Computed values

| Compound | Symmetry | Case | Functional | Remark | Net spin moment of the cell [μB] | Largest spin moment on one atom [μB] |
|---|---|---|---|---|---|---|
| zircon GdVO₄ | - | As at the O position, 1 in 24 | PBEsol | - | 43 | 6.879 |
| magnesium cadmium telluride MgCd₅Te₆ | P4̄m2, tetragonal | neutral Cd vacancy (site 2 of 3), 24-atom cell | LDA | doubtful | 0.287 | 0.068 |
| M-YTaO4 | C2/c | Sn substituting for Ta, 1 in 4 | optPBE-vdW | - | 0.999 | 0.205 |
| Ca5CoO6 | C2/m | neutral H interstitial, 36-atom cell | LDA | - | 8 | 2.473 |